Simulation summary

r2SCAN+U predicts that Ca2CrTaO6 [P21/m] has a nearest neighbours (Ta–O) of 1.96 Å, a nearest neighbours (Cr–O) of 2.00 Å and a nearest neighbours (Ca–O) of 2.29 Å.

r2SCAN meta-GGA gives Hf2NbAl [P4/mmm] a nearest neighbours (Hf–Al) of 2.96 Å and a nearest neighbours (Hf–Nb) of 2.96 Å.

r2SCAN+rVV10 predicts that C13H8AgF3N2O3S2 [P-1] has a nearest neighbours (C–H) of 1.08 Å, a nearest neighbours (C–N) of 1.31 Å, a nearest neighbours (C–F) of 1.34 Å, a nearest neighbours (C–C) of 1.38 Å, a nearest neighbours (O–S) of 1.45 Å and a nearest neighbours (C–S) of 1.73 Å.

r2SCAN meta-GGA predicts that Li3Hg2Tl [P4/mmm] has a nearest neighbours (Li–Hg) of 2.85 Å and a nearest neighbours (Li–Tl) of 2.99 Å.

r2SCAN meta-GGA predicts that KCuPO4 [Pbca] has a nearest neighbours (P–O) of 1.50 Å, a nearest neighbours (Cu–O) of 1.91 Å and a nearest neighbours (K–O) of 2.64 Å.

r2SCAN meta-GGA predicts that Ac3Ta2O2N5 [I4/mmm] has a nearest neighbours (Ta–N) of 2.00 Å, a nearest neighbours (Ta–O) of 2.28 Å, a nearest neighbours (Ac–O) of 2.52 Å and a nearest neighbours (Ac–N) of 2.67 Å.

r2SCAN+U gives CsPuSnI6 (cesium plutonium tin iodide) [P312] a nearest neighbours (Pu–I) of 3.12 Å, a nearest neighbours (Sn–I) of 3.18 Å and a nearest neighbours (Cs–I) of 3.87 Å.

r2SCAN meta-GGA predicts that SrPdPtP (strontium palladium platinum phosphide) [Imm2] has a nearest neighbours (Pt–P) of 2.29 Å, a nearest neighbours (Pd–P) of 2.35 Å and a nearest neighbours (Sr–P) of 3.16 Å.

r2SCAN meta-GGA predicts that Ca3Pd2Sb3 (calcium palladium antimonide) [Cmcm] has a nearest neighbours (Pd–Sb) of 2.66 Å and a nearest neighbours (Ca–Sb) of 3.23 Å.

r2SCAN+rVV10 predicts that Rb2SrBr4 (rubidium strontium bromide) [Pbam] has a nearest neighbours (Sr–Br) of 2.99 Å and a nearest neighbours (Rb–Br) of 3.37 Å.

r2SCAN meta-GGA gives the Y-Mg-Fe compound Y6MgFe2 [Immm] a nearest neighbours (Fe–Fe) of 2.23 Å, a nearest neighbours (Y–Fe) of 2.88 Å and a nearest neighbours (Y–Mg) of 3.13 Å.

r2SCAN+U+rVV10 gives MnIn2SnBr6 (manganese indium tin bromide) [P21/c] a nearest neighbours (Mn–Br) of 2.69 Å, a nearest neighbours (Sn–Br) of 2.95 Å and a nearest neighbours (In–Br) of 3.21 Å.